DFT results

At the r²SCAN level, Fe₂Ru₃Si (P-3m1) shows a maximum on-site magnetic moment of 3.21 μB, a net magnetization of 0.00 T, a modulus of the electron spin polarization P(EF) of 0.00 % and a min(E_non-FM) − EFM of -60 meV per magnetic atom.

At the r²SCAN+rVV10 level, MnAuNbS4 (P3m1) (remark: the magnetic order is undecided) shows a maximum on-site magnetic moment of 3.30 μB, a net magnetization of 0.28 T, a modulus of the electron spin polarization P(EF) of 51 % and a min(E_non-FM) − EFM of 0.0 meV per magnetic atom.

According to r²SCAN, CoN (cobalt mononitride) (F-43m) has a maximum on-site magnetic moment of 1.12 μB, a net magnetization of 0.00 T, a modulus of the electron spin polarization P(EF) of 0.00 % and a min(E_non-FM) − EFM of -37.1 meV per magnetic atom.

According to r²SCAN+U, KFe₂Ge₃O₈(OH)₃ (P6₃/m) has a maximum on-site magnetic moment of 4.03 μB, a net magnetization of 0.00 T and a min(E_non-FM) − EFM of -7 meV per magnetic atom.

At the r²SCAN level, Ti7MnAl24 (P4/mmm) (remark: the magnetic order is undecided) shows a maximum on-site magnetic moment of 2.83 μB, a net magnetization of 0.05 T, a modulus of the electron spin polarization P(EF) of 6 % and a min(E_non-FM) − EFM of 0.0 meV per magnetic atom.

According to r²SCAN, Fe₇CoRh₆ (R-3) has a maximum on-site magnetic moment of 3.35 μB, a net magnetization of 1.93 T, a modulus of the electron spin polarization P(EF) of 70 % and a min(E_non-FM) − EFM of 59 meV per magnetic atom.

At the r²SCAN level, NaCa₆Ni₃O₁₂ (R32) shows a maximum on-site magnetic moment of 1.89 μB, a net magnetization of 0.00 T and a min(E_non-FM) − EFM of -3 meV per magnetic atom.

At the r²SCAN+rVV10 level, Co3In3P4 (Cmc21) (remark: the magnetic order is undecided) shows a maximum on-site magnetic moment of 0.22 μB, a net magnetization of 0.03 T, a modulus of the electron spin polarization P(EF) of 3 % and a min(E_non-FM) − EFM of 2 meV per magnetic atom.

At the r²SCAN level, Ag₄CdFe₂SnO₈ (P1) shows a maximum on-site magnetic moment of 3.87 μB, a net magnetization of 0.00 T and a min(E_non-FM) − EFM of -33 meV per magnetic atom.

At the r²SCAN level, FeB2 (I41/amd) shows a maximum on-site magnetic moment of 2.74 μB, a net magnetization of 1.40 T, a modulus of the electron spin polarization P(EF) of 59 % and a min(E_non-FM) − EFM of 47.3 meV per magnetic atom.

According to r²SCAN, Y₄ZrSi (P4mm) has a maximum on-site magnetic moment of 0.59 μB, a net magnetization of 0.00 T and a modulus of the electron spin polarization P(EF) of 0.00 %.

According to r²SCAN, ScCo₂Pt (P4mm) (remark: the magnetic order is undecided) has a maximum on-site magnetic moment of 1.97 μB, a net magnetization of 0.70 T, a modulus of the electron spin polarization P(EF) of 39 % and a min(E_non-FM) − EFM of 0.0 meV per magnetic atom.

According to r²SCAN+U, Mo₂O₃ (molybdenum sesquioxide) (P6₃22) has a maximum on-site magnetic moment of 1.68 μB, a net magnetization of 0.00 T and a min(E_non-FM) − EFM of -401 meV per magnetic atom.

At the r²SCAN+U level, CoIrO₃ (P-42₁m) shows a maximum on-site magnetic moment of 2.48 μB, a net magnetization of 0.02 T, a modulus of the electron spin polarization P(EF) of 3 % and a min(E_non-FM) − EFM of -105 meV per magnetic atom.

According to r²SCAN, Mg2Pd3F15 (P-1) (remark: the magnetic order is undecided) has a maximum on-site magnetic moment of 1.26 μB and a net magnetization of 0.05 T.

According to r²SCAN+U, Cu3FeRh4O9 (P-6m2) (remark: the magnetic order is undecided) has a maximum on-site magnetic moment of 3.63 μB and a net magnetization of 0.00 T.

At the r²SCAN+U level, GeVO(PO₄) (P-1) shows a maximum on-site magnetic moment of 1.54 μB, a net magnetization of 0.00 T and a min(E_non-FM) − EFM of -1 meV per magnetic atom.

At the r²SCAN level, Pt₃AgO (P2/m) (remark: the magnetic order is undecided) shows a maximum on-site magnetic moment of 0.41 μB, a net magnetization of 0.11 T, a modulus of the electron spin polarization P(EF) of 9 % and a min(E_non-FM) − EFM of 0.0 meV per magnetic atom.

At the r²SCAN level, Fe₆UO₁₂ (R-3) shows a maximum on-site magnetic moment of 3.81 μB, a net magnetization of 0.00 T and a min(E_non-FM) − EFM of -178 meV per magnetic atom.

According to r²SCAN+U+rVV10, Mn₂WO₇ (P2₁) (remark: the magnetic order is undecided) has a maximum on-site magnetic moment of 2.53 μB, a net magnetization of 0.09 T and a min(E_non-FM) − EFM of -17 meV per magnetic atom.

According to r²SCAN, Co₃Pd₅ (P4/mmm) has a maximum on-site magnetic moment of 2.22 μB, a net magnetization of 0.81 T, a modulus of the electron spin polarization P(EF) of 52 % and a min(E_non-FM) − EFM of 26 meV per magnetic atom.

According to r²SCAN, Pt₃RhO₅ (P4₂/m) (remark: the magnetic order is undecided) has a maximum on-site magnetic moment of 0.44 μB, a net magnetization of 0.25 T, a modulus of the electron spin polarization P(EF) of 65 % and a min(E_non-FM) − EFM of 6.3 meV per magnetic atom.

At the r²SCAN level, HfMn₂B₄ (Immm) shows a maximum on-site magnetic moment of 2.45 μB, a net magnetization of 0.87 T, a modulus of the electron spin polarization P(EF) of 6 % and a min(E_non-FM) − EFM of 16 meV per magnetic atom.

According to r²SCAN+rVV10, Cu₂Ni₃S₄ (R3m) has a maximum on-site magnetic moment of 1.27 μB, a net magnetization of 0.00 T and a modulus of the electron spin polarization P(EF) of 0.00 %.

According to r²SCAN, BaCo₄Pt₂ (P4₂/mnm) has a maximum on-site magnetic moment of 2.07 μB, a net magnetization of 0.83 T, a modulus of the electron spin polarization P(EF) of 44 % and a min(E_non-FM) − EFM of 20 meV per magnetic atom.

At the r²SCAN level, GdBiO₃ (P6₃cm) (remark: the magnetic order is undecided) shows a maximum on-site magnetic moment of 6.89 μB, a net magnetization of 0.33 T and a min(E_non-FM) − EFM of -2 meV per magnetic atom.

At the r²SCAN level, VCr₂Cu (P4/nmm) shows a maximum on-site magnetic moment of 2.53 μB, a net magnetization of 0.00 T and a modulus of the electron spin polarization P(EF) of 0.00 %.

According to r²SCAN, NbCrPt₅ (Amm2) has a maximum on-site magnetic moment of 3.05 μB, a net magnetization of 0.02 T, a modulus of the electron spin polarization P(EF) of 11 % and a min(E_non-FM) − EFM of -356 meV per magnetic atom.

At the r²SCAN level, KBaCu₂Ti₂S₆ (Amm2) (remark: the magnetic order is undecided) shows a maximum on-site magnetic moment of 0.45 μB, a net magnetization of 0.05 T, a modulus of the electron spin polarization P(EF) of 100 % and a min(E_non-FM) − EFM of 0.0 meV per magnetic atom.

According to r²SCAN+U, Al₂RuVO₆ (R3) has a maximum on-site magnetic moment of 1.51 μB, a net magnetization of 0.00 T and a min(E_non-FM) − EFM of -31 meV per magnetic atom.

At the r²SCAN level, Y₂RuO₅ (P2₁/c) shows a maximum on-site magnetic moment of 1.15 μB, a net magnetization of 0.00 T and a min(E_non-FM) − EFM of -7 meV per magnetic atom.

According to r²SCAN+U, Y₂NiFeO₆ (P2₁/c) has a maximum on-site magnetic moment of 3.72 μB, a net magnetization of 0.64 T, a modulus of the electron spin polarization P(EF) of 100 % and a min(E_non-FM) − EFM of 4 meV per magnetic atom.